slab model of the orthorhombic Pca21 ZrO₂ (001) surface (free-standing, 6 cation layers), polar along c, 1×2 in-plane supercell, 2 ion pairs adsorbed (OH⁻ on the positive side, H⁺ on the negative side), 2 substitutional dysprosium on zirconium sites and 1 oxygen vacancy per 53 Å² supercell, dopants in the cation plane nearest the negative polar surface by r2SCAN+rVV10 (remark: not checked against measurements) => solution energy per Dy, taking up bixbyite Dy₂O₃ and giving off monoclinic ZrO₂ -0.355 eV per Dy
(0001) face of beta-Si₃N₄ carrying 6.0 NH₂ and 6.0 NH groups per square nanometer, etch step (*N)2(*NH)HfF + HF(g) → (*N)2HfF2···*NH2 (HF adding across the Hf-N back bond (to *NH); Hf in place of the reacting Si atom; the site also has a dative bond to *NH), 1.50 nm² slab model by rev-vdW-DF2//r2SCAN+rVV10 (remark: not checked against measurements) => reactant adsorption energy (negative if bound) -0.75 eV, ΔE (separated reactants → product) -1.53 eV
single adatom of Al at a step of type A (square microfacet) on Ir(111) by PBEsol (remark: the same calculation in r2SCAN+rVV10 missed its lab check on barriers) => migration barrier on the upper terrace, by hopping 0.239 eV, E_a for hopping along the step foot 0.830 eV, hopping barrier for interlayer transport down the step, measured from the upper-edge site 0.215 eV, Ehrlich-Schwoebel (ES) barrier, hopping mechanism, as descent saddle minus terrace saddle 0.003 eV, exchange barrier for interlayer transport down the step, measured from the upper-edge site 0.694 eV, Schwoebel barrier for exchange at the step edge (descent saddle less terrace saddle) 0.483 eV
the reaction Ti(N(CH3)2)2Cl2* → Ti(N(CH3)2)Cl2* + N(CH3)2* on Al-terminated γ-TiAl(110) precovered with 7.3 Cl per nm², 1.37 nm² cell by harmonic transition-state theory on r2SCAN+rVV10//rev-vdW-DF2 (remark: the same calculation in rev-vdW-DF2 missed its lab check on clean surfaces' barriers; the surface itself rearranges; the layer rearranges into a lower form than its reference; the layer has a lower arrangement that the search missed; counts from the reactant's rearranged layer; the top may be too high, as its layer is in a higher form than the reactant's; the search may have missed a lower arrangement of the layer; may include a further rebuilding of the surface; the layer is metastable; the slab's lower magnetic state isn't used; may be too fast, as any rise to the separated fragments isn't counted) => log10 k_f(200 °C) in s⁻¹ 0.4, log10 k_f(300 °C) in s⁻¹ 1.9, log10 k_f(400 °C) in s⁻¹ 3.0
the aqueous equilibrium [Ga(H2O)6]³⁺ + C6H12NO4⁻ ⇌ [Ga(C6H12NO4)(H2O)2]²⁺ + 4 H2O, ligand, in any protonation state: bicinate by r2SCAN-D4/SMD//B3LYP-D4 with 12 explicit outer waters (remark: the same calculation in ωB97M-V/SMD missed its lab check; the method's mean absolute error on like measurements is 2.9 log units) => log₁₀ K_bind (25 °C) 12.2
short-circuited Pt(111)/HfO₂(001)/Pt(111) capacitor with a polar Pca2_1 film, thickness 8 cation planes, fcc-Pt strained in plane to the ferroelectric, atomically sharp interfaces, monodomain, polarization with respect to the cubic fluorite phase by LDA on r2SCAN+rVV10 geometries (remark: not checked against measurements; the electrode is strained by up to 6.2%; an electrode reconstructed) => out-of-plane electric field E_film (negative if opposed to the polarization P) 3.0 MV/cm
NH2 adsorbed on Mo(321) precovered with 12.6 NH per nm², 1.11 nm² cell by RPBE//rev-vdW-DF2 (remark: the same calculation in rev-vdW-DF2 missed its lab check on clean surfaces) => formation energy relative to NH₃(g) and H₂(g) -1.04 eV, shift in adsorption energy vs. the clean surface (positive if weaker) 0.27 eV
pristine Ru(0001), N atom (bonded to 2 C and Si; one of 2 alike) of intact adsorbed SiH2(NEt2)2, adsorbed at an areal density of 0.63/nm² by PBEsol ΔSCF on r2SCAN+rVV10 geometries (remark: not checked against measurements; at best metastable, as a reacted form is lower) => core-level N 1s binding-energy shift (relative to N bonded to 2 C and Si in gaseous SiH2(NEt2)2, after adding the adsorbate-free surface's work function) -0.15 eV
gas-phase TaH₃Cl₂···SiH₄ adduct formed prior to ligand exchange to TaH₄Cl and SiH₃Cl, multiplicity = 1 by PW6B95-D3(BJ)//ωB97X-D3(BJ) (remark: not checked against measurements) => relative enthalpy ΔH at 298 K (isolated reactants taken as zero) -12.7 kJ mol⁻¹
boundary diffusion of the substitutional-Ni/Ru-site-vacancy pair along the Σ3 (111) symmetric tilt boundary with [11̄0] tilt axis in CsCl-type RuAl by r²SCAN (remark: not checked against measurements) => ΔE_seg (reference: same defect in bulk RuAl, negative = segregation favored) -0.78 eV
wurtzite ZnO (P6₃mc), gold substituting for zinc, total magnetic moment 1 μB for q = 0 and 0 μB for q = -1 by DD-r2SCAN (remark: such values missed their lab check) => relaxation energy in charge state 0, from the equilibrium geometry of charge state -1 0.85 eV, S_HR in charge state 0, from the geometry of charge state -1 32, effective phonon frequency ħΩ for charge state 0 in the 0/-1 configuration coordinate diagram 22 meV, relaxation energy in charge state -1, from the equilibrium geometry of charge state 0 1.00 eV, S_HR in charge state -1, from the geometry of charge state 0 50, effective phonon frequency ħΩ for charge state -1 in the 0/-1 configuration coordinate diagram 17 meV
amorphous oxide with a metal composition of In:Ga:Zn = 1:2:1, O atom (bonded to 2 Ga and 1 Zn; 2.96 Å from the defect) at an O vacancy (charge 0; the missing O was bonded to 1 In and 2 Zn; nearest metals Zn at 1.6 Å, In at 1.6 Å, Zn at 1.9 Å, Ga at 3.4 Å and Ga at 3.6 Å) by HSE06 on r2SCAN geometries (remark: such values missed their lab check; a learned potential made the glass) => ¹⁷O QCC (C_Q) 5.86 MHz
the reaction Ni(EtCp)2* → Ni(cyclo[C(CHCH3)CHCHCHCH])(EtCp)* + H* on Al/Ni-terminated NiAl(110) precovered with 7.3 CH3 per nm², 1.64 nm² cell by harmonic transition-state theory on rev-vdW-DF2 (remark: this method missed its lab check on clean surfaces' barriers; may be too fast, as any rise to the separated fragments isn't counted) => log10 k_f(200 °C) in s⁻¹ 2.4, log10 k_f(300 °C) in s⁻¹ 4.2, log10 k_f(400 °C) in s⁻¹ 5.5, common logarithm of the reaction probability per surface collision from the gas phase at 300 °C, layer blocking not included -8.5
the gas-phase dissociation Ti(C5Me5)H3 → TiH3 + C5Me5 by B2GP-PLYP-D3(BJ)//ωB97X-D3(BJ) (remark: not checked against measurements) => bond dissociation energy at 0 K 4.27 eV
surface step NH₃* + O* ⟶ NH₂* + OH* on Ni₂Al₃(101̄1) terminated by Al by r2SCAN+rVV10//rev-vdW-DF2 (remark: the same calculation in rev-vdW-DF2 missed its lab check) => activation energy E_a (reference: reactants adsorbed separately) 0.45 eV
BP (F-43m) with a substitutional silicon concentration of 1.3×10²¹ cm⁻³ (3.12% of the phosphorus sublattice), periodic dopants in the neutral charge state, lattice vectors of the r2SCAN-relaxed undoped host, spin-orbit effects omitted by TASK on r2SCAN geometries (remark: not checked against measurements) => E_VBM − E_F (pristine host, rigid bands, equal hole concentration) 0.405 eV, Fermi-level density of states N(E_F) for the same number of holes in rigid host bands 5.2e+21 per eV per cm³